According to r2SCAN meta-GGA, PbIrCsH₆ in R3m has a net magnetic moment of 0.00 μB/atom.

At the r2SCAN meta-GGA level, SrAsH in R3m shows a net magnetic moment of 0.00 μB/atom.